Computed values

We ran r²SCAN+rVV10 on butanethiol adsorbed on amorphous Ta2O5 surface with an OH density of 4.7 nm⁻² (A = 1.27 nm² per cell) (remark: one patch of a glass that a learned potential made; the slab has a lower form) and found that its d(S_ads–Ta_surf), shortest is 2.76 Å and its adsorbate net charge from Bader analysis is 0.12 e.
When butanethiol adsorbed on clean Ta(110) surface (A = 1.23 nm² per cell) is calculated with r²SCAN+rVV10, the d(S_ads–Ta_surf), shortest is 2.50 Å and the adsorbate net charge from Bader analysis is -0.37 e.